ZrPd9Sn2 [P4/mmm]
functional: r²SCAN
remark: metallic, and in good metals electrons carry most of the heat
B/G: 2.46
longitudinal speed of sound: 4.88 km s⁻¹
shear-wave speed cs: 2.51 km s⁻¹
Debye velocity: 2.81 km s⁻¹
Debye temp.: 332 K
κ_min: 0.87 W/m-K

Ba₄IrSe [C2/m]
functional: r2SCAN+rVV10
CIELAB lightness L*: 55
redness (a*): 2
b* value: -2
CIELAB chroma: 3